DFT results

Boltzmann equation in r²SCAN+rVV10 run on Mg3Te2Se (space group Cc) finished: relative coherence contribution to the lattice thermal conductivity at room temperature (dispersion-corrected r2SCAN) = 1.20 %, κL anisotropy (max/min) at room temperature from the r²SCAN phonon BTE = 1.15, lattice contribution to the thermal conductivity along the least conducting axis at room temperature, calculated by solving the BTE with the r²SCAN functional = 7.85 W/(m K), average frequency-normalised phonon broadening at room temperature from r2SCAN including dispersion interactions = 0.8 %, r2SCAN BTE lattice thermal conductivity at room temperature, averaged over x, y and z = 8.56 W/(m K)
Boltzmann equation in r²SCAN+rVV10 run on AlAgTeS (space group Cc, no. 9) finished: relative coherence contribution to the lattice thermal conductivity at room temperature (dispersion-corrected r2SCAN) = 8.00 %, κL anisotropy (max/min) at room temperature from the r²SCAN phonon BTE = 1.48, lattice contribution to the thermal conductivity along the least conducting axis at room temperature, calculated by solving the BTE with the r²SCAN functional = 0.88 W/(m K), average frequency-normalised phonon broadening at room temperature from r2SCAN including dispersion interactions = 3.3 %, r2SCAN BTE lattice thermal conductivity at room temperature, averaged over x, y and z = 1.07 W/(m K)
Boltzmann equation in r²SCAN+rVV10 run on ZnCa2AsN (space group P21/m, no. 11) finished: relative coherence contribution to the lattice thermal conductivity at room temperature (dispersion-corrected r2SCAN) = 4.14 %, κL anisotropy (max/min) at room temperature from the r²SCAN phonon BTE = 1.86, lattice contribution to the thermal conductivity along the least conducting axis at room temperature, calculated by solving the BTE with the r²SCAN functional = 3.07 W/(m K), average frequency-normalised phonon broadening at room temperature from r2SCAN including dispersion interactions = 1.9 %, r2SCAN BTE lattice thermal conductivity at room temperature, averaged over x, y and z = 4.44 W/(m K)
Boltzmann equation in r²SCAN+rVV10 run on Ba3ThS7 (space group Imm2) finished: relative coherence contribution to the lattice thermal conductivity at room temperature (dispersion-corrected r2SCAN) = 4.12 %, κL anisotropy (max/min) at room temperature from the r²SCAN phonon BTE = 1.51, lattice contribution to the thermal conductivity along the least conducting axis at room temperature, calculated by solving the BTE with the r²SCAN functional = 2.18 W/(m K), average frequency-normalised phonon broadening at room temperature from r2SCAN including dispersion interactions = 1.9 %, r2SCAN BTE lattice thermal conductivity at room temperature, averaged over x, y and z = 2.79 W/(m K)